crystal	system	functional	remark	result
an O vacancy with added H near the interface of amorphous SiO2 on β-Ga2O3(-201)	1.0 Å into the β-Ga2O3 from interface 1	HISS	one site in one model; the passivant doesn't stay bonded at the defect; a nearby site is lower; a lower state of another sort isn't counted; includes a wider rearrangement of the stack; its depth differs with its charge; the same calculation in HSE06 missed its lab check	ε(+3/+1) − E_VBM(β-Ga2O3) 3.10 eV
oxygen vacancy close to the interface between amorphous Al2O3 and (-201) β-Ga2O3	in the amorphous Al2O3, 3.1 Å away from interface 1	HISS	one site in one model; a metastable level in HSE06; the same calculation in HSE06 missed its lab check	ε(+1/0) − E_VBM(β-Ga2O3) 5.17 eV